Simulation summary

Mg4CuGa (I422, no. 97), pressurized to 8 GPa
functional: WC
density of states within about 0.2 eV of the Fermi level: 0.348 states/eV per atom

Rb2K2AuBr2Cl (P2/m, no. 10)
functional: rSCAN
remark: doubtful: it includes the strain energy of another functional's geometry
formation energy: -1.6 eV/atom

Ti2NbMo5 (P4_2/mmc, no. 131)
functional: optB88-vdW
density of states within about 0.4 eV of the Fermi level: 0.967 states/eV per atom

Li4SiGeS6 (P1)
functional: PET-OMat-S (machine-learned potential)
bulk modulus: 34 GPa

zirconium molybdate (ZrMo2O8) (P-3m1, no. 164), uniaxial strain ∥ [1-100]: -1%
functional: AK13
mean electron effective mass: 0.96 m_e

Li3NpS4 (Fmmm)
functional: HSE06 hybrid DFT
net magnetic moment: 0.2 μB/atom

PuRu2Si2 (Fmmm, no. 69), biaxially strained by +1.2% in the (001) plane
functional: DFT (PBEsol)
remark: not the ground state
longest distance from Pu to its first shell of neighbours: 3.188 Å
strain normal to the (001) plane: -1.060 %

CrV3P4 (Pm, no. 6), biaxially strained by -2% in the (001) plane
functional: HSEsol
calculated band gap: 0.0 eV

In3PAsSb (Pm), +2% biaxial strain in the (001) plane
functional: r2SCAN meta-GGA
energy relative to the unstrained cell: 8.132 meV/atom
mean in-plane stress, positive in tension: 2.146 GPa

Ag4Au4Al (Cm, no. 8)
functional: DFT (PBEsol)
density of states within about 0.2 eV of the Fermi level: 0.306 states/eV per atom

Na2LaScTe4 (P2/m, no. 10)
functional: r2SCAN meta-GGA
remark: doubtful
mean electron effective mass: 0.61 m_e

Mn2PdFe9 (P4/mmm, no. 123)
functional: SevenNet-l3i5 (machine-learned potential)
volume: 12 Å³/atom